Within MACE-MPA-0 (machine-learned potential), La2 O6 Pb1 Ti1 [R3̄] is found to have a softest optical mode frequency at q = 0 (negative if unstable) of 47.21 cm⁻¹.

Within PET-OMat-S (machine-learned potential), alpha-cristobalite GeO₂ (-1.2% (001) biaxial strain) is found to have a softest optical mode frequency at q = 0 (negative if unstable) of 52.66 cm⁻¹.

Within PBEsol, Al1 Cu1 Ti1 [I4mm] is found to have a softest optical mode frequency at q = 0 (negative if unstable) of 187.4 cm⁻¹.

N2 Si1 Zn1 [R3̄m] (-2% (0001) biaxial strain) was studied in PBE, where its softest optical mode frequency at q = 0 (negative if unstable) equals 83.57 cm⁻¹, its one-third of the trace of the high-frequency dielectric tensor equals 6.766, its direction-averaged n(0) equals 2.601 and its birefringence (n_e − n_o) equals 0.254. Experimentally, N2 Si1 Zn1 (Pna21) has a refractive index of 2.179 (film, at 676.4 nm, in the basal plane, TE min guided mode, assumed to be n_x).

Al1 Ba1 Ge1 [P6̄m2] (+1.5% (0001) biaxial strain) was studied in PET-OMAD-S (machine-learned potential), where its softest optical mode frequency at q = 0 (negative if unstable) equals 45.31 cm⁻¹.

Within PET-OMat-S+D3(BJ) (machine-learned potential), SrMgSe2 [R-3m] (-1.5% biaxial strain in the (0001) plane) is found to have a softest optical mode frequency at q = 0 (negative if unstable) of 121.2 cm⁻¹.

As1 Nb4 P3 [C2] was studied in SevenNet-0 (machine-learned potential), where its softest optical mode frequency at q = 0 (negative if unstable) equals 92.59 cm⁻¹.

A free-standing 2D crystal of S4 Sn1 Zr1 (in-plane uniaxial ε = +0.75%, ⊥ shortest lattice translation) was studied in PBEsol, where its softest optical mode frequency at q = 0 (negative if unstable) equals 27.16 cm⁻¹.

Sc2AsN [Cm] was studied in PET-OMAD-S (machine-learned potential), where its softest optical mode frequency at q = 0 (negative if unstable) equals 91.88 cm⁻¹.

Within PET-OMat-S (machine-learned potential), CsCl-type LiAg [Pm3̄m] (-2% strain applied along the [110] axis) is found to have a softest optical mode frequency at q = 0 (negative if unstable) of 300.3 cm⁻¹.

CdSi2 [R-3m] was studied in PBEsol, where its softest optical mode frequency at q = 0 (negative if unstable) equals 48.33 cm⁻¹.

As1 P4 [I4/mmm] was studied in MACE-MPA-0 (machine-learned potential), where its softest optical mode frequency at q = 0 (negative if unstable) equals -87.63 cm⁻¹.